Calculations on the (Mn(Ga) + Ca(Ga)) complex in GaN (charge -1, spin 2, about Cs symmetry, nucleus: Ga with 4 N at 1.94 to 1.95 Å, 3.14 Å from the atom with the most spin, mean of 2 alike) with r²SCAN on HSE06 geometries yield an e²qQ/h for ⁶⁹Ga of -4.07 MHz and a N↑ − N↓ in the atom's Voronoi cell of 0.010 electrons.